Calculated properties

When the bct In(101)/orthorhombic SrHfO3(001) interface is calculated with r2SCAN+rVV10 with HSE06 band edges (remark: this method failed a lab check: a barrier's change between two metals on one substrate), the Schottky barrier height for electrons is 1.75 eV and the Schottky barrier height for holes is 3.99 eV.
We ran r2SCAN+rVV10 with HSE06 band edges on Pm-3m FeRh(110) on F-43m ZnS(110) (remark: this method failed a lab check: a barrier's change between two metals on one substrate) and found that its Schottky barrier height for electrons is 1.07 eV and its Schottky barrier height for holes is 2.34 eV.
We ran r2SCAN with HSE06 band edges on Sr5Si3 on Si(110) and found that its Schottky barrier height for electrons is 0.453 eV and its Schottky barrier height for holes is 0.666 eV.
When Pt2Si deposited on Si(111) is calculated with r2SCAN with HSE06 band edges, the Schottky barrier height for electrons is 0.687 eV and the Schottky barrier height for holes is 0.432 eV. In experiments on Pt2Si on Si, the Schottky barrier for electrons is 0.78 eV (n-type).
We ran r2SCAN+rVV10 with HSE06 band edges on the 1L GaS/TiN(110) interface (remark: the sheet didn't stay whole; this method failed a lab check: a barrier's change between two contacts, against spectra) and found that its Schottky barrier height for electrons is 0.979 eV and its Schottky barrier height for holes is 2.29 eV.
We ran r2SCAN+rVV10 with HSE06 band edges on the fcc Cu(111)/β-Li3Sb(110) interface, lattice match 2 (remark: this method failed a lab check: a barrier's change between two metals on one substrate) and found that its Schottky barrier height for electrons is 0.359 eV and its Schottky barrier height for holes is 0.670 eV.
When Ir(001)/Sr-terminated SrHfO3(101) is calculated with r2SCAN+rVV10 with HSE06 band edges, the Schottky barrier height for electrons is 2.61 eV.
We ran r2SCAN+rVV10 with HSE06 band edges on I4/mmm WSi2(110) on Pm-3m SrTiO3(110) (remark: this method failed a lab check: a barrier's change between two metals on one substrate) and found that its Schottky barrier height for electrons is 0.162 eV and its Schottky barrier height for holes is 3.17 eV.
We ran r2SCAN+rVV10 with HSE06 band edges on the cubic V3Sn(110)/cubic SrTiO3(110) interface (remark: this method failed a lab check: a barrier's change between two metals on one substrate) and found that its Schottky barrier height for electrons is 0.0881 eV and its Schottky barrier height for holes is 3.25 eV.
We ran r2SCAN+rVV10 with HSE06 band edges on Ru(0001)/corundum-structured In2O3(0001) and found that its Schottky barrier height for electrons is -0.0874 eV.
We ran r2SCAN+rVV10 with HSE06 band edges on Pmmn Cu3Al(001) on P63mc AlN(11-20), fit 2 (remark: this method failed a lab check: a barrier's change between two metals on one substrate) and found that its Schottky barrier height for electrons is 3.05 eV and its Schottky barrier height for holes is 2.60 eV.
We ran r2SCAN+rVV10 with HSE06 band edges on the face-centered cubic Au(111)/trigonal SrMg2N2(0001) interface (remark: this method failed a lab check: a barrier's change between two metals on one substrate) and found that its Schottky barrier height for electrons is 1.90 eV and its Schottky barrier height for holes is 1.05 eV.
When Tb deposited on In2AsP(001) is calculated with r2SCAN with HSE06 band edges (remark: this method failed a lab check: a barrier's change between two contacts on one III–V crystal; this method failed a lab check: a barrier's change between two nitrides or other such compounds on Si or Ge; 4f levels left out), the Schottky barrier height for electrons is -0.558 eV and the Schottky barrier height for holes is 1.31 eV.
When the cubic LaPb3(110)/cubic VFeSb(110) interface is calculated with r2SCAN+rVV10 with HSE06 band edges (remark: this method failed a lab check: a barrier's change between two metals on one substrate), the Schottky barrier height for electrons is 0.726 eV and the Schottky barrier height for holes is 0.719 eV.
We ran r2SCAN+rVV10 with HSE06 band edges on the 1L MoS2/W(111) interface (remark: the sheet didn't stay whole; this method failed a lab check: a barrier's change between two contacts, against spectra) and found that its Schottky barrier height for electrons is 0.760 eV and its Schottky barrier height for holes is 1.32 eV.
When the TiSi2(010) [Cmcm]/rhombohedral InF3(11-20) interface, lattice match 2 is calculated with r2SCAN+rVV10 with HSE06 band edges (remark: this method failed a lab check: a barrier's change between two metals on one substrate), the Schottky barrier height for electrons is 0.152 eV and the Schottky barrier height for holes is 6.29 eV.
When the tetragonal Ni3P(110)/tetragonal LaOBr(001) interface is calculated with r2SCAN+rVV10 with HSE06 band edges (remark: this method failed a lab check: a barrier's change between two metals on one substrate), the Schottky barrier height for electrons is 1.62 eV and the Schottky barrier height for holes is 3.41 eV.
When V(110)/polar orthorhombic hafnia-structured HfO2(100) is calculated with r2SCAN+rVV10 with HSE06 band edges, the Schottky barrier height for electrons is 1.51 eV.
When the trigonal NiTe2(0001)/tetragonal SnO2(110) interface, lattice match 3 is calculated with r2SCAN+rVV10 with HSE06 band edges (remark: this method failed a lab check: a barrier's change between two metals on one substrate), the Schottky barrier height for electrons is -0.289 eV and the Schottky barrier height for holes is 3.14 eV.
When the 1L PtTe2/Td-WTe2 interface is calculated with r2SCAN+rVV10 with HSE06 band edges (remark: this method failed a lab check: a barrier's change between two contacts, against spectra), the Schottky barrier height for electrons is 0.857 eV and the Schottky barrier height for holes is -0.206 eV.
When Mo(110)/LiF(001) is calculated with r2SCAN+rVV10 with HSE06 band edges, the Schottky barrier height for electrons is 5.81 eV.
When Pnma Ru4Si3(001) on Fm-3m ThO2(111) is calculated with r2SCAN+rVV10 with HSE06 band edges (remark: this method failed a lab check: a barrier's change between two metals on one substrate), the Schottky barrier height for electrons is 2.16 eV and the Schottky barrier height for holes is 3.87 eV.
We ran r2SCAN+rVV10 with HSE06 band edges on P63/mmc C(0001) on Fm-3m K2Te(111) (remark: this method failed a lab check: a barrier's change between two metals on one substrate) and found that its Schottky barrier height for electrons is 2.51 eV and its Schottky barrier height for holes is 0.274 eV.
We ran r2SCAN+rVV10 with HSE06 band edges on Fm-3m Al(111) on P-3m1 MgO2H2(0001) (remark: this method failed a lab check: a barrier's change between two metals on one substrate) and found that its Schottky barrier height for electrons is 4.55 eV and its Schottky barrier height for holes is 1.99 eV.